Computed values

## bismuth oxyiodate (space group Pca21, No. 29), Zr_Bi
r2SCAN+rVV10 with HSE06 band edges results
zero-phonon line energy E_ZPL for capture of a hole by the defect with charge -1: 1.90 eV
Franck–Condon shift for hole capture at charge -1: 0.80 eV
mean phonon energy of the q → q + 1 hole-capture transition with q = -1: 47 meV
S (Huang–Rhys, lower bound) for h⁺ capture at q = -1: 16.8
crossing-point barrier for nonradiative multiphonon hole capture by the center in charge state -1: 0.38 eV
peak photon energy emitted if hole capture by the -1 charge state is radiative: 1.11 eV

## zincblende gallium arsenide (space group F-43m, No. 216), Zr_Ga
DD-RSH-CAM results
zero-phonon line energy E_ZPL for capture of a hole by the defect with charge 0: 1.17 eV
Franck–Condon shift for hole capture at charge 0: 0.12 eV
peak photon energy emitted if hole capture by the 0 charge state is radiative: 1.06 eV
emission bandwidth at room temperature for hole capture by a center of charge 0: 0.18 eV